Calculated properties

crystal	space group	case	method	nearest-neighbour Mn–P distance, charge state +1 [angstrom]	Mn dopant offset from the lattice site at q = +1 [angstrom]	nearest-neighbour Mn–P distance, charge state 0 [angstrom]	Mn dopant offset from the lattice site at q = 0 [angstrom]	nearest-neighbour Mn–P distance, charge state -1 [angstrom]	Mn dopant offset from the lattice site at q = -1 [angstrom]
ordered In0.25Al0.75P	P-43m	Mn_{Al}, chemically ordered alloy	HSE06	2.41	0.01	2.42	0.00	2.46	0.00